DFT results

Formula & Symmetry & Method & Theoretical VBM–CBM gap [eV] \\
\hline
ordered Zn0.75Mg0.25 & No. 194 & LDA & 0.00 \\